Simulation summary

With G₀W₀@r2SCAN (with r2SCAN's spin-orbit coupling added), we obtain for half-Heusler SnPdTi (F$\bar{4}$3m, no. 216) a calculated energy of the minimum direct gap above E$_{g}$ in G₀W₀ with SO coupling of 0.92 eV.
Calculations on trigonal Zr$_{2}$N (P$\bar{3}$m1, no. 164) with DFT-r2SCAN yield an incompressibility of 160 GPa.
With DFT-r2SCAN, we obtain for hexagonal U$_{3}$NaO$_{8}$ (P$\bar{6}$2m, no. 189) a formation energy per atom of -3.3 eV atom⁻¹.
With DFT-r2SCAN, we obtain for triclinic WV$_{7}$Ca$_{12}$O$_{32}$ (P1, no. 1) a G-modulus of 35 GPa and a modulus of elasticity in tension of 92 GPa.
Calculations on monoclinic PbGaSr$_{2}$N (P2$_{1}$/m, no. 11) with DFT-r2SCAN yield a formation energy per atom of -0.7 eV atom⁻¹.
Calculations on the tetragonal SnZn$_{2}$GeAs$_{4}$ (211) surface (I$\bar{4}$, no. 82) with r2SCAN+rVV10 yield a surface energy of 0.9 J m⁻².
Calculations on Mg7BeGa16Si8As32 (I-42m) with r2SCANh yield a magnetic moment per atom of 0.0 μB/atom.
With DFT-r2SCAN, we obtain for orthorhombic GaMnB (Cmmm, no. 65) a V/N of 12 A^3/atom.
With DFT-r2SCAN, we obtain for Co4Al (I4/m) an incompressibility of 183 GPa.
With r2SCAN+rVV10, we obtain for the orthorhombic Sn$_{2}$Ca$_{5}$As$_{6}$ (010) surface (Pbam, no. 55) a surface energy of 0.8 J m⁻².
Calculations on the tetragonal Zr$_{2}$ScSi$_{2}$ (301) surface (P4/mbm, no. 127) with DFT-r2SCAN yield a surface energy of 1.9 J m⁻².
Calculations on the (11$\bar{2}$3) face of rhombohedral As$_{4}$S$_{3}$ (tetraarsenic trisulfide) (R$\bar{3}$m, no. 166) with r2SCAN+rVV10 (remark: perhaps lowered by a distortion) yield a surface energy of 0.5 J m⁻².
Calculations on Ag2BeSnS4 (I-42m) with DFT-HSE06 yield a valence band complexity factor N$_{v}$*K* from HSE06 of 2.6, a m$_{h}$* in the lightest direction (HSE06) of 0.77 m_0, a largest principal hole effective mass (HSE06) of 1.04 m_0, a HSE06 minimum direct VB1–VB2 splitting near the VBM of 0.01 eV, an assured hole Fermi surface complexity factor (HSE06) of 2.5 and an assured m*$_{DOS}$,h (HSE06) of 1.70 m_0.
Calculations on tetragonal Ni$_{4}$YAs$_{2}$ (P4$_{2}$/mnm, no. 136) with DFT (LDA) yield a density ρ of 8.50 g/cm3 and a density of states at the Fermi level of 0.68 per eV per atom.
With r2SCAN+rVV10, we obtain for SrLuCuS3 (Cmcm) a formation energy per atom of -1.9 eV atom⁻¹.
Calculations on Ba6Nb5S17 (P1) with DFT-r2SCAN yield a Wulff shape flatness of 1.09 and a fraction of the Wulff shape covered by the predominant {hkl} family of 19 %.